Calculated properties

Compound  Symmetry  Case  Functional  Remark  Result
Ni2GaO4 (110)  Fd-3m  terminated by half a plane of O, with half a plane of NiO and NiGaO2 beneath  r2SCAN  -  workfunction 5.8 eV
C6H6O4 (10-2)  P21/m  terminated by half a plane of H, with H (out of CH), C (out of C2O), O (out of H2O), O (out of C2H2O), C2H2 (out of C2H2O), 2 H (out of H2O), CO (out of C2O), C (out of CH), CO, half a plane of H and CO beneath  r²SCAN+rVV10  -  displacement of surface hydrogen atoms away from the middle of the slab -0.87 Å
Hf2ZrPt4Sb4  I-42m  vacancy on the Zr sublattice (V_{Zr}), growth conditions giving the lowest defect formation energy  r²SCAN with HSE06 band edges  further charges may be stable  charge-state -1 formation energy (EF at the VB maximum) 4.08 eV; charge-state -3 formation energy (EF at the VB maximum) 5.18 eV; charge-state -4 formation energy (EF at the VB maximum) 5.95 eV
cristobalite-like germanium diselenide  I-42d  vacancy on the Se sublattice (V_{Se})  HSE06  -  free-to-bound emission linewidth at 300 K (hole capture in charge state -1) 0.39 eV
BaGaN (20-1)  C2/m  Ba-terminated, with Ga beneath  r2SCAN  -  workfunction 2.2 eV
monoclinic HfO2  P21/c  Nb on Hf's site  HSE06  -  trap level Et − Ev (+/0) 3.75 eV; trap depth Ec − Et (+/0) 1.94 eV; trap level Et − Ev (0/−) 4.51 eV; trap depth Ec − Et (0/−) 1.17 eV
antiperovskite Ca3BiN  Pm-3m  substitutional Nd impurity at the Ca site (Nd_{Ca})  r²SCAN with HSE06 band edges  4f levels left out  trap level Et − Ev (+/0) 1.04 eV; trap depth Ec − Et (+/0) 0.01 eV
hafnium silicate  I41/amd  H-P pair (H_{i}–P_{Si})  PBE0  some electrons of P_Si–H_i(-4) may be the host's own; the host may rearrange around P_Si–H_i(-6); some electrons of P_Si–H_i(-6) may be the host's own; P_Si–H_i(-6) may not be converged  trap level Et − Ev (4−/6−) 7.30 eV
Sr4Fe3RuO12 (001)  P4/mmm  Sr2O2-terminated, with Fe2O4 beneath and, on the other side, FeRuO4-terminated, with Sr2O2 beneath  r2SCAN  -  average surface energy 1.16 J m⁻²; half the trace of the mean surface stress tensor (tensile positive) 2.6 N/m
C7H7NO5U (001)  P-1  terminated by 2 H, with H beneath  r²SCAN+rVV10  -  isotropic part of the surface stress tensor (positive for tension) -0.1 N/m
MnSnF4 (1-11)  P-1  F-terminated, with F and F beneath, from the bulk band edges  HSE06  -  ionization energy 7.1 eV
MgCuAl4  Cmcm  neutral vacancy on the Mg sublattice (V_{Mg}), magnesium chemical potential at its upper limit  r2SCAN  -  defect formation energy without geometry optimisation 0.91 eV; total moment difference (final − initial) 0.0 μB
Pd3In  Pm-3m  (110) surface, ending in half a plane of Pd over PdIn  r2SCAN  -  surface energy 1.4 J m⁻²
Cu3Sn  P63/mmc  dilute Ir dopant  r2SCAN  it replaces Cu  ΔH_soln (at solute saturation) 0.81 eV; volume difference relative to the pure host 2.6 Å³ per solute atom
A-lanthanum oxide  -  Y-N pair (Y_{La}–N_{O})  PBE0  the host may rearrange around N_O–Y_La(+3); the host may rearrange around N_O(+3); N_O(+3) may not be converged  pair binding energy ((N_{O}–Y_{La})[3+] formed from N_{O}[3+] + Y_{La}[0], positive if bound) 0.52 eV
strontium nitride fluoride  Fd-3m  F/N site exchange, charge: 0  r2SCAN  -  ΔE for site exchange of a nearby atom pair 0.80 eV